Calculated properties

formula; symmetry; method; magnetic moment per atom [μ_B/atom]
monoclinic TlAlS2; No. 15; r2SCAN; 0.0
orthorhombic NaLi(BF4)2; No. 46; r2SCAN0; 0.0
orthorhombic MgIn2Zr2S8; No. 44; r2SCAN; 0.0
cubic SrEu3O4; No. 221; r2SCAN; 2.6
Ni3GeP2; Cc; r2SCAN; 0.0
hexagonal BaPb2F6; No. 190; HSEsol; 0.0
tetragonal Gd2Pt3AuGe4; No. 115; r2SCAN; 0.0
zinc-blende manganese telluride; -; r2SCAN; 0.0